Computed values

DFT-r2SCAN gives the ScGeO(100) surface (P4/nmm) (terminated by half a layer of ScGeO, with ScGeO beneath) an outward relaxation of surface Sc atoms relative to the slab center of -0.22 Å, an outward relaxation of surface Ge atoms relative to the slab center of -0.11 Å and an outward relaxation of surface O atoms relative to the slab center of -0.11 Å.
DFT-r2SCAN predicts that the Nb₂Ca₂O₇(110) surface (Cmc2₁) (CaO-terminated, with O beneath) has an outward relaxation of surface Ca atoms relative to the slab center of -0.10 Å and an outward relaxation of surface O atoms relative to the slab center of 0.01 Å.
DFT-r2SCAN predicts that the monoclinic Nb₂SrO₆(101̄) surface (terminated by O (out of Nb₂O), with O, O, O, 2 Nb (out of Nb₂O) and O beneath) has an outward relaxation of surface O atoms relative to the slab center of -1.68 Å.
DFT-r2SCAN gives the C15 Rh₂Gd(111) surface (terminated by half a layer of Rh, with Gd beneath) an outward relaxation of surface Rh atoms relative to the slab center of -0.08 Å.
DFT-r2SCAN gives the NiCrB₃(110) surface (Cmcm) (terminated by half a layer of Cr, with half a layer of Cr and Ni beneath) an outward relaxation of surface Cr atoms relative to the slab center of -0.13 Å.
DFT-r2SCAN predicts that the GeV₄S₈(001) surface (I4̄m2) (terminated by 4 S, with 2 V beneath) has an outward relaxation of surface S atoms relative to the slab center of 0.05 Å.
DFT-r2SCAN gives the (110) surface of ZrF4 (P21/c) (ending in half a plane of F over F, half a plane of F and F) an outward relaxation of surface F atoms relative to the slab center of -0.05 Å.
DFT-r2SCAN predicts that the Zn₂Lu(101) surface (Imma) (terminated by 2 Zn, with Lu beneath) has an outward relaxation of surface Zn atoms relative to the slab center of 0.00 Å.
r2SCAN+U predicts that the SrFe₃O₁₃P₃(101̄) surface (P2₁/m) (SrO-terminated, with P beneath) has an outward relaxation of surface O atoms relative to the slab center of 0.12 Å and an outward relaxation of surface Sr atoms relative to the slab center of -0.24 Å.
DFT-r2SCAN gives the Rh₂LaB₂C(101) surface (I4/mmm) (terminated by half a layer of La, with Rh beneath) an outward relaxation of surface La atoms relative to the slab center of -0.26 Å.
DFT-r2SCAN gives the PtY₂S(021) surface (Cmcm) (YS-terminated, with Pt beneath) an outward relaxation of surface S atoms relative to the slab center of -0.08 Å and an outward relaxation of surface Y atoms relative to the slab center of -0.05 Å.
DFT-r2SCAN gives the SnNi₂Tm₂(201) surface (P4/mbm) (Ni-terminated, with Tm beneath) an outward relaxation of surface Ni atoms relative to the slab center of -0.23 Å.
DFT-r2SCAN predicts that the Y₂P₄O₁₃(010) surface (C222₁) (terminated by 2 O, with P₂O₂ beneath) has an outward relaxation of surface O atoms relative to the slab center of 0.08 Å.
r2SCAN+rVV10 predicts that the (010) surface of Cs3Au2Br11 (P21/c) (ending in Br over Cs) has an outward relaxation of surface Br atoms relative to the slab center of 0.77 Å.
r2SCAN+rVV10 predicts that the MgSrN(010) surface (Cmcm) (Sr-terminated, with N beneath) has an outward relaxation of surface Sr atoms relative to the slab center of -0.04 Å.
r2SCAN+rVV10 predicts that the Ga₄InCuSe₈(001) surface (P4̄2m) (terminated by half a layer of Cu, with 2 Se beneath) has an outward relaxation of surface Cu atoms relative to the slab center of -1.10 Å.
DFT-r2SCAN gives the AuZr₂(001) surface (I4/mmm) (terminated by half a layer of Au, with Zr beneath) an outward relaxation of surface Au atoms relative to the slab center of -0.20 Å.
DFT-r2SCAN gives the NiHoGe₂(010) surface (Cmcm) (Ge-terminated, with Ho beneath) an outward relaxation of surface Ge atoms relative to the slab center of -0.08 Å.
DFT-r2SCAN predicts that the Rh₃HfB(100) surface (Pm3̄m) (terminated by half a layer of HfRh, with Rh₂B beneath) has an outward relaxation of surface Hf atoms relative to the slab center of -0.44 Å and an outward relaxation of surface Rh atoms relative to the slab center of 0.15 Å.
r2SCAN+U+rVV10 gives the CoO₂(001) surface (C2/m) (O-terminated, with Co beneath) an outward relaxation of surface O atoms relative to the slab center of 0.02 Å.
DFT-r2SCAN predicts that the BaLi₂Si(010) surface (Pmmn) (Li-terminated, with BaSi beneath) has an outward relaxation of surface Li atoms relative to the slab center of -0.08 Å.
DFT-r2SCAN gives the (001) surface of CrAl2 (Pnma) (ending in Al over Cr) an outward relaxation of surface Al atoms relative to the slab center of 0.00 Å.
DFT-r2SCAN gives the NiTa₄P(001) surface (P4/mcc) (terminated by half a layer of NiP, with 4 Ta beneath) an outward relaxation of surface Ni atoms relative to the slab center of -0.02 Å and an outward relaxation of surface P atoms relative to the slab center of -0.09 Å.
r2SCAN+rVV10 predicts that the C₂₀H₃₂CdN₄O₆S₂(101) surface (P1̄) (terminated by O (out of OH₂S), with H, H (out of CH₃), CH₂ (out of CH₃), H₂S (out of OH₂S) and N beneath) has an outward relaxation of surface O atoms relative to the slab center of 0.00 Å.
DFT-r2SCAN predicts that the (101) surface of BiOSe (I4/mmm) (ending in Bi over O) has an outward relaxation of surface Bi atoms relative to the slab center of -0.23 Å.
DFT-r2SCAN gives the (10-14) surface of TiMoC2 (R-3m) (ending in TiMoC2 over TiMoC2) an outward relaxation of surface C atoms relative to the slab center of 0.04 Å, an outward relaxation of surface Mo atoms relative to the slab center of -0.18 Å and an outward relaxation of surface Ti atoms relative to the slab center of -0.09 Å.
r2SCAN+rVV10 gives the Al₂KBr₇(001) surface (P2₁/c) (Al-terminated, with Br beneath) an outward relaxation of surface Al atoms relative to the slab center of -0.88 Å.
DFT-r2SCAN gives the (101) surface of Ba3GeO5 (P4/ncc) (ending in half a plane of O over O, O, Ba2O, O, Ba2Ge2, O, Ba2O, O, O, 2 O and O) an outward relaxation of surface O atoms relative to the slab center of -0.55 Å.
DFT-r2SCAN predicts that the (111) surface of rock-salt ScP (Fm-3m) (ending in half a plane of P over Sc) has an outward relaxation of surface P atoms relative to the slab center of -0.11 Å.
DFT-r2SCAN predicts that the Ruddlesden-Popper Fe₂Sr₃O₇(101) surface (terminated by half a layer of O, with FeO, O and Sr beneath) has an outward relaxation of surface O atoms relative to the slab center of -0.02 Å.
DFT-r2SCAN predicts that the Fe₇Mo₆ mu phase(011̄2) surface (Mo₂Fe₂-terminated, with Fe, Mo, Fe, Mo, Fe, Mo₂Fe₂ and MoFe₂ beneath) has an outward relaxation of surface Mo atoms relative to the slab center of -0.29 Å and an outward relaxation of surface Fe atoms relative to the slab center of 0.07 Å.
r2SCAN+rVV10 predicts that the Bi₄Sb₂S₉(112̄) surface (C2/c) (terminated by 3 S, with 3 S and Bi₄Sb₂ beneath) has an outward relaxation of surface S atoms relative to the slab center of 0.01 Å.